Simulation summary

At the HSE06 level, the Zr–O complex (Zr_{Hf}–Oᵢ) in baddeleyite-type HfO₂ (charge -1, spin 1/2, about C1 symmetry, nucleus: Hf with 8 O at 2.05 to 2.32 Å, 2.18 Å from the atom with the most spin) (remark: this charge is never the stable one; the isotropic part lacks core polarization) shows an isotropic component of the ¹⁷⁷Hf hyperfine tensor of -21.3 MHz and a dipolar ¹⁷⁷Hf hyperfine coupling constant T (A∥ = a_iso + 2T) of -0.68 MHz.